Formula & Space group & Method & Calculated E$_{gap}$ [eV] \\
\hline
K$_{2}$LiV$_{5}$O$_{14}$·5H$_{2}$O & P$\bar{1}$ & GW (G0W0@r2SCAN) & 4.3 \\
CaMg3O4 & R-3m & HSE06 & 5.4 \\
CdGeSe$_{2}$ & Pnma & r2SCAN & 1.9 \\
BiOTe$_{2}$ & C2 & HSE06 with spin-orbit coupling & 1.0 \\
MgBe$_{3}$Po$_{2}$Te$_{2}$ & P3m1 & an optimally tuned hybrid with spin-orbit coupling & 1.4 \\
LiCa4YMg2S8 & C2/m & DD-r2SCANH with spin-orbit coupling & 4.0 \\
K$_{4}$Ba$_{4}$Bi$_{4}$HfSn$_{3}$O$_{24}$ & I4mm & HSE06 & 0.8 \\
Cu$_{2}$CdGeSe$_{3}$S & Cm & HSE06 & 1.0 \\
CaAl2ThO6 & Pmn21 & PBE0 & 7.8 \\
Ag$_{2}$MgSiO$_{4}$ & Pc & r2SCAN+rVV10 & 1.3 \\
TlLa$_{8}$Ga$_{3}$N$_{12}$ & P$\bar{1}$ & HSE06 & 2.7 \\
Ti2Ga3N & P-3m1 & r2SCAN+rVV10 & 0.0 \\
ordered Cs$_{0.25}$K$_{0.75}$LuHfO$_{4}$ & P$\bar{1}$ & r2SCAN & 4.7 \\
TiSeS & P2$_{1}$/m & r2SCAN+rVV10 & 0.0 \\
NiPtP4 & P21/c & HSE06 & 0.3 \\
YB$_{3}$C$_{3}$ & Pm$\bar{3}$n & HSE06 & 1.0 \\
Lu$_{15}$CuTi$_{7}$WO$_{40}$ & P1 & r2SCANh & 1.9 \\
Pb$_{2}$HfO$_{4}$ & P4$_{2}$/mbc & HSE06 & 3.2 \\
ordered CuAlTe$_{1.5}$Se$_{0.5}$ & C2 & DD-r2SCANH with spin-orbit coupling & 2.1 \\
Li$_{2}$La$_{5}$Y$_{3}$Si$_{6}$O$_{24}$(O$_{2}$) & P3 & HSE06 & 5.0 \\
Ga$_{7}$Se$_{10}$ & R32 & r2SCAN & 2.0 \\
Sr$_{2}$Ca$_{2}$Be$_{3}$(SO$_{4}$)F$_{12}$ & P$\bar{4}$ & HSE06 & 8.6 \\
MgPd$_{3}$Te$_{4}$ & P$\bar{3}$m1 & r2SCAN & 0.0 \\
ZnInGaSnAs$_{2}$P$_{2}$ & P1 & DD-RSH-CAM with spin-orbit coupling & 1.3 \\